DFT results

| formula | system | method | remark | E − E(AbA Ba) [meV per unit cell] | vertical distance between the nearest atomic planes of adjacent layers [Å] |
|---|---|---|---|---|---|
| a bilayer of boron phosphide on MoSSe (Se-Mo-S from the bottom) midway between AbA Ba and AbA Cb stacking | sites lettered from the bottom, anions in capitals, strained to a common lattice | rev-vdW-DF2 | not checked against measurements; sensitive to the choice of valence shells | -5.11 | 3.391 |